Simulation summary

| compound | symmetry | theory | result |
|---|---|---|---|
| Ce₂Zn₅Sn | Cmcm | DFT-r2SCAN | unscreened Drude plasma frequency ħω_p 2.37 eV; minimum unscreened plasma energy over polarizations 1.52 eV; lowest plasmon frequency 13.07 eV; plasmonic FOM (−Re ε/Im ε) at 633 nm 0.09; solar-weighted absorptance of an optically thick sample 45 %; T_vis of a 10 nm film 26 % |
| TaNiB₂ | Pnma | DFT-r2SCAN | unscreened Drude plasma frequency ħω_p 3.11 eV; minimum unscreened plasma energy over polarizations 1.97 eV; lowest plasmon frequency 23.74 eV; solar-weighted absorptance of an optically thick sample 44 %; T_vis of a 10 nm film 23 %; width of the hyperbolic region 0.00 eV |
| Sr₂Pd₄PtSn₃ | P4̄m2 | DFT-r2SCAN | unscreened Drude plasma frequency ħω_p 4.89 eV; minimum unscreened plasma energy over polarizations 3.57 eV; lowest plasmon frequency 12.12 eV; plasmonic FOM (−Re ε/Im ε) at 633 nm 0.65; solar-weighted absorptance of an optically thick sample 35 %; T_vis of a 10 nm film 40 % |
| ScMg₁₄Ag | P4/mmm | DFT-r2SCAN | unscreened Drude plasma frequency ħω_p 4.19 eV; minimum unscreened plasma energy over polarizations 4.10 eV; lowest plasmon frequency 11.00 eV; plasmonic FOM (−Re ε/Im ε) at 633 nm 1.6; solar-weighted absorptance of an optically thick sample 17 %; T_vis of a 10 nm film 21 % |
| Pd₄Zn₅Al | C2/m | DFT-r2SCAN | unscreened Drude plasma frequency ħω_p 7.13 eV; minimum unscreened plasma energy over polarizations 6.16 eV; lowest plasmon frequency 12.95 eV; plasmonic FOM (−Re ε/Im ε) at 633 nm 3.2; solar-weighted absorptance of an optically thick sample 23 %; T_vis of a 10 nm film 56 % |
| SrCaInAl | F4̄3m | DFT-r2SCAN | unscreened Drude plasma frequency ħω_p 5.41 eV; lowest plasmon frequency 10.28 eV; plasmonic FOM (−Re ε/Im ε) at 633 nm 0.65; solar-weighted absorptance of an optically thick sample 34 %; T_vis of a 10 nm film 32 %; avg. Im ε_inter for λ from 800 to 2500 nm 14 |
| Sr₃Al₁₁ | Immm | DFT-r2SCAN | unscreened Drude plasma frequency ħω_p 4.43 eV; minimum unscreened plasma energy over polarizations 3.75 eV; lowest plasmon frequency 13.05 eV; plasmonic FOM (−Re ε/Im ε) at 633 nm 0.14; solar-weighted absorptance of an optically thick sample 33 %; T_vis of a 10 nm film 15 % |
| LaNiAl₄Ge₂ | R3̄m | DFT-r2SCAN | unscreened Drude plasma frequency ħω_p 3.20 eV; minimum unscreened plasma energy over polarizations 2.40 eV; lowest plasmon frequency 14.99 eV; solar-weighted absorptance of an optically thick sample 51 %; T_vis of a 10 nm film 22 %; width of the hyperbolic region 0.00 eV |
| Ba₆Pd₂HBr₃ | C2/m | r²SCAN+rVV10 | unscreened Drude plasma frequency ħω_p 2.41 eV; minimum unscreened plasma energy over polarizations 1.48 eV; lowest plasmon frequency 17.12 eV; solar-weighted absorptance of an optically thick sample 65 %; T_vis of a 10 nm film 67 %; width of the hyperbolic region 0.00 eV |
| TiRuPtGa | I4̄m2 | DFT-r2SCAN | unscreened Drude plasma frequency ħω_p 4.82 eV; minimum unscreened plasma energy over polarizations 1.78 eV; lowest plasmon frequency 14.98 eV; solar-weighted absorptance of an optically thick sample 43 %; T_vis of a 10 nm film 15 %; width of the hyperbolic region 1.04 eV |
| GdCu4Ag | F-43m | DFT-r2SCAN | unscreened Drude plasma frequency ħω_p 3.34 eV; lowest plasmon frequency 10.27 eV; plasmonic FOM (−Re ε/Im ε) at 633 nm 0.29; solar-weighted absorptance of an optically thick sample 38 %; T_vis of a 10 nm film 27 %; avg. Im ε_inter for λ from 800 to 2500 nm 34 |
| TaRu₃ | I4/mmm | DFT-r2SCAN | unscreened Drude plasma frequency ħω_p 6.06 eV; minimum unscreened plasma energy over polarizations 5.29 eV; lowest plasmon frequency 10.63 eV; plasmonic FOM (−Re ε/Im ε) at 633 nm 0.13; solar-weighted absorptance of an optically thick sample 30 %; T_vis of a 10 nm film 12 % |
| Ca₃Ni₄Ge₂ | C2/m | DFT-r2SCAN | unscreened Drude plasma frequency ħω_p 3.79 eV; minimum unscreened plasma energy over polarizations 1.48 eV; lowest plasmon frequency 12.79 eV; plasmonic FOM (−Re ε/Im ε) at 633 nm 0.15; solar-weighted absorptance of an optically thick sample 43 %; T_vis of a 10 nm film 36 % |
| Rh₂In₂Ga | Immm | DFT-r2SCAN | unscreened Drude plasma frequency ħω_p 6.06 eV; minimum unscreened plasma energy over polarizations 4.65 eV; lowest plasmon frequency 13.80 eV; plasmonic FOM (−Re ε/Im ε) at 633 nm 0.25; solar-weighted absorptance of an optically thick sample 41 %; T_vis of a 10 nm film 43 % |
| TbPtSi | Pnma | DFT-r2SCAN | unscreened Drude plasma frequency ħω_p 4.08 eV; minimum unscreened plasma energy over polarizations 3.44 eV; lowest plasmon frequency 16.54 eV; solar-weighted absorptance of an optically thick sample 49 %; T_vis of a 10 nm film 35 %; width of the hyperbolic region 0.00 eV |
| La7Y | Fm-3m | DFT-r2SCAN | unscreened Drude plasma frequency ħω_p 3.23 eV; lowest plasmon frequency 9.46 eV; plasmonic FOM (−Re ε/Im ε) at 633 nm 0.64; solar-weighted absorptance of an optically thick sample 27 %; T_vis of a 10 nm film 21 %; avg. Im ε_inter for λ from 800 to 2500 nm 58 |